{"compound": "AgAu2Pb", "space_group": "Cmc21", "method": "DFT (PBEsol)", "volume [Å³ per atom]": 20.0}
{"compound": "Al2BaO6Ti", "space_group": "R-3, No. 148", "method": "DFT (r2SCAN)", "remark": "doubtful", "mean electron effective mass [electron masses]": 2.62}
{"compound": "AlGaS4Zn", "space_group": "I-4, No. 82", "method": "HSE06@PBE", "calculated band gap [eV]": 4.01}
{"compound": "AgCr4Se8Zn", "space_group": "F-43m, No. 216", "method": "hybrid DFT (HSE06)", "volume [Å³ per atom]": 21.4}
{"compound": "Ti2Rh2ZnGa", "space_group": "C2/m", "method": "WC", "density of states within about 0.2 eV of the Fermi level [states/eV per atom]": 0.603}
{"compound": "Na2BaBe2F8", "space_group": "R-3m", "system": "on the lattice of Na2SrBe2F8", "method": "hybrid DFT (HSE06)", "mean distance to the nearest neighbour [Å]": 1.753, "mean distance from the Ba site to its 6 nearest neighbours [Å]": 2.557}
{"compound": "Bi2O3", "space_group": "R3m, No. 160", "method": "DFT-LDA", "formation energy [eV per atom]": -1.07, "experiment": "Bi2O3 (P21/c): formation enthalpy -577 kJ/mol, or -1.196 eV/atom (298 K)"}
{"compound": "CdO2Zn", "space_group": "P3m1, No. 156", "system": "+1% uniaxial strain along [1-100]", "method": "DFT (r2SCAN)", "lattice constant a [Å]": 3.416, "lattice constant c [Å]": 16.87, "density [g/cm³]": 6.178, "mean distance to the nearest neighbour [Å]": 2.036, "shortest distance from Zn to its first shell of neighbours [Å]": 1.944, "longest distance from Zn to its first shell of neighbours [Å]": 2.046}
{"compound": "Pd2Pt13", "space_group": "P-1", "method": "DFT (PBEsol)", "volume [Å³ per atom]": 15.0}
{"compound": "W2S3Se", "space_group": "Cm", "system": "-1.2% biaxial strain in the (100) plane", "method": "r2SCAN+D3(BJ)", "lattice constant a [Å]": 12.80, "lattice constant b [Å]": 3.165, "lattice constant c [Å]": 5.476, "density [g/cm³]": 8.207, "mean distance to the nearest neighbour [Å]": 2.416, "shortest distance from W to its first shell of neighbours [Å]": 2.392}
{"compound": "MoMnFeAl", "space_group": "F-43m", "method": "HSE12", "remark": "doubtful", "calculated smallest direct gap [eV]": 0.251}
{"compound": "HfN2W", "space_group": "P-6, No. 174", "system": "+1.6% biaxial strain in the (10-10) plane", "method": "WC", "calculated band gap [eV]": 0.00}
{"compound": "O8TiZr3", "space_group": "P-4m2, No. 115", "method": "hybrid DFT (HSE06)", "calculated band gap [eV]": 3.88}
{"compound": "YAgSe2", "space_group": "C2/m", "system": "-1.5% biaxial strain in the (100) plane", "method": "SCAN+rVV10", "calculated smallest direct gap [eV]": 1.968}
{"compound": "Al4CoLa", "space_group": "Cmcm, No. 63", "method": "DFT (PBEsol)", "formation energy [eV per atom]": -0.49}
{"compound": "AlCuIrZr", "space_group": "F-43m, No. 216", "method": "hybrid DFT (HSE06)", "density of states within about 0.4 eV of the Fermi level [states/eV per atom]": 0.511}
{"compound": "Cl2Hg", "space_group": "Pnma, No. 62", "method": "evGW0@r2SCAN", "calculated band gap [eV]": 5.81, "experiment": "band gap 4.4 eV"}
{"compound": "AgCo9Cu2", "space_group": "P-1, No. 2", "system": "P-1 order with 50% unlike pairs", "method": "DFT (PBEsol)", "net magnetic moment [μB per atom]": 1.24}
{"compound": "CdSSeSn", "space_group": "Pmm2, No. 25", "system": "at 2 GPa", "method": "hybrid DFT (HSE06)", "calculated band gap [eV]": 0.00}
{"compound": "Ir8Ni", "space_group": "I4/mmm", "system": "-1% biaxial strain in the (110) plane", "method": "GFN1-xTB (tight binding)", "energy relative to the unstrained cell [meV/atom]": 2.237, "mean in-plane stress, positive in tension [GPa]": -2.528}
{"compound": "CoFe2Mn3", "space_group": "P2/m, No. 10", "method": "DFT-LDA", "remark": "not the ground state; doubtful", "formation energy [eV per atom]": -0.07}
{"compound": "Ce3La3MgSn", "space_group": "P-4m2, No. 115", "method": "MS-PBEl", "density of states within about 0.2 eV of the Fermi level [states/eV per atom]": 1.757, "spin polarisation near the Fermi level [%]": 35.67, "largest spin moment on one atom [μB]": 1.088}
{"compound": "GeIn4STe6", "space_group": "P-3m1, No. 164", "system": "-3% biaxial strain in the (0001) plane, other dimensions held", "method": "hybrid DFT (HSE06)", "calculated band gap [eV]": 0.00}
{"compound": "Cd3Mg2Se5", "space_group": "Imm2", "method": "hybrid DFT (HSE06)", "calculated smallest direct gap [eV]": 2.244}
{"compound": "CdCoFe14", "space_group": "Cmmm, No. 65", "system": "+2.4% biaxial strain in the (001) plane", "method": "DFT (r2SCAN)", "remark": "doubtful", "energy relative to the unstrained cell [meV/atom]": 12.36}
{"compound": "BaSrHf2O6", "space_group": "P4/mmm", "method": "vdW-DF-cx", "remark": "doubtful: it includes the strain energy of another functional's geometry", "formation energy [eV per atom]": -3.68}
{"compound": "C2Si5Sn", "space_group": "Pmm2, No. 25", "system": "+5.4% shear strain between [010] and [100]", "method": "DFT (PBEsol)", "reflectance at 589 nm [%]": 65.09, "refractive index at 589 nm": 3.357, "refractive index at 193 nm": 0.804, "extinction coefficient at 193 nm": 2.607}
{"compound": "Mo3V", "space_group": "Fm-3m, No. 225", "system": "at 2.5 GPa", "method": "SevenNet-0 (machine-learned potential)", "volume [Å³ per atom]": 15.1}
{"compound": "C8H8N18O8", "space_group": "P-1, No. 2", "system": "+2% biaxial strain in the (001) plane", "method": "r2SCAN+D4", "remark": "doubtful: the result may have an error that comes from the set-up or the analysis", "hole mass (harmonic mean over directions) [m_e]": 5.352}
{"compound": "MoRe3S4Te4", "space_group": "R3m, No. 160", "method": "DFT (r2SCAN)", "volume [Å³ per atom]": 21.9}
{"compound": "In2O2ScY5", "space_group": "Amm2, No. 38", "method": "hybrid DFT (HSE06)", "calculated band gap [eV]": 0.00}
{"compound": "Cd3S4Se2Sn3", "space_group": "C2/m, No. 12", "method": "PET-MAD-S 1.6 (machine-learned potential)", "formation energy [eV per atom]": -0.56}